Calculated properties

compound, symmetry, case, method, calculated minimum direct band gap [eV]
CsNaTe, P4/nmm, -, HISS, 3.205
Ga₂NP (010) surface, Cm, 5.3 Å slab, DFT-HSE06, 1.783